First-principles data

r²SCAN run on orthorhombic SiP in Cmc21 (remark: signs depend on the cell's orientation) finished: SHG coefficient d33 = 0.03 pm/V
HSE06 + spin-orbit coupling run on 1T-PtS2 in P-3m1 finished: undoped thermopower at 600 K with ∇T along c = -174 μV K⁻¹
HSE06 + spin-orbit coupling run on hexagonal GeSb4Te7 in P-3m1, n-type carriers finished: (S²σ/τ)_max at T = 300 K = 12 ×10¹⁰ W/(m K² s)
r2SCAN + spin-orbit coupling run on Fe3 Rh3 Si2 in R3m finished: magnetic anisotropy constant K = 0.19 MJ/m³, anisotropy energy E_ani = 0.039 meV per magnetic atom, μ₀H_a = 0.38 T, hardness parameter κ = 0.40, BH_max limit = 256 kJ/m³
r²SCAN run on Al2 F2 O4 Si1 in Pnma finished: polaronic hole mass = 14 m0
HSE06 + spin-orbit coupling run on S3 Tl2 Zr1 in P2_1/m finished: thermoelectric power of the undoped crystal along its lowest-resistivity direction at 600 K = 888 μV K⁻¹, intrinsic Seebeck coefficient along the second most conductive axis at 600 K = -628 μV K⁻¹, Seebeck coefficient α without doping (third most conductive axis, T = 600 K) = -4 μV K⁻¹
r2SCAN+rVV10 run on Zn(0001)–α-cristobalite-type SiO2(001) interface (remark: this method failed a lab check: a work of adhesion's change between two substrates) finished: work of interfacial separation per unit area = 0.18 J/m², work of adhesion (limited to the metal's work of cohesion) = 0.18 J/m², equilibrium contact angle = 138 deg
r²SCAN run on Ir2 Ni5 V2 in P-1, iridium-193 Mössbauer spectra finished: QS(Ir) = 1.38 mm/s, zz component of the Ir electric-field-gradient tensor in its principal axis system = 7.78 ×10²¹ V/m², EFG asymmetry (Ir) = 0.99
r²SCAN run on GaN channel with an a-Al0.9Si0.1N1.03 dielectric (remark: a learned potential made the glass) finished: gate dielectric density = 3.076 g/cm³, optical permittivity of the dielectric = 4.421
r²SCAN run on C2 Ca6 Co1 N7 in P2_12_12, 600 K finished: κph ∥ a = 2.1 W m-1 K-1, lattice contribution to the b-axis thermal conductivity = 1.3 W m-1 K-1, c-axis phonon thermal conductivity kph = 2.8 W m-1 K-1
HSE06 run on Rh1 Sb1 Se1 in P2_13, Sb vacancy defect (VSb) finished: charge-state transition level (+/0) referenced to the VBM = 0.50 eV, charge-state transition level (+/0) under the CBM = 0.69 eV
r2SCAN+rVV10 with HSE06 band edges run on C6H5K2NaO7 in P-1, F on O's site, site 2i at 0.41 0.09 0.2 (remark: further charges may be stable) finished: charge-state transition level (+/−) referenced to the VBM = 2.75 eV, charge-state transition level (+/−) under the CBM = 3.49 eV